Simulation summary

DFT-PBEsol run on rock-salt RbF [Fm-3m], -1% uniaxial strain along [001] finished: conduction-band effective mass = 0.46 m0
DFT (r2SCAN) run on Ga1 H1 Si1 Sr1 [P3m1], +2.4% biaxial strain parallel to (10-10), zero out-of-plane strain finished: lowest ω_opt(Γ) (< 0 if imaginary) = 115.0 cm⁻¹
hybrid DFT (HSE06) run on C1 Ce2 N2 O2 [P-3m1] (remark: doubtful) finished: computed bandgap energy = 2.84 eV
DFT (r2SCAN) run on Co8 Fe3 Ir3 [Cmmm], uniaxial strain ε = +3% along [010] finished: N(E) within ~0.4 eV of EF = 0.716 states/eV per atom, spin polarization around the Fermi energy = -46.23 %, largest atomic spin magnetic moment = 3.141 Bohr magnetons, strain energy = 5.163 meV/atom, uniaxial stress (+ tensile, − compressive) = 4.697 GPa
rVV10 run on Al3 As1 N2 [R32] finished: ΔEf = -0.66 eV atom⁻¹
DFT (r2SCAN) run on Gd4 P1 Sn1 Te2 [P2/m] finished: N(E) within ~0.2 eV of EF = 0.306 states/eV per atom, spin polarization around the Fermi energy = 21.37 %, largest atomic spin magnetic moment = 6.819 Bohr magnetons
r2SCAN+rVV10+SOC run on Al5 Cu6 W1 [Cmmm] finished: N(E) within ~0.4 eV of EF = 0.347 states/eV per atom
BEEF-vdW run on ordered Sr0.25Ca0.75Cu [P3m1], uniaxial strain ε = +2% along [1-100] finished: N(E) within ~0.2 eV of EF = 0.556 states/eV per atom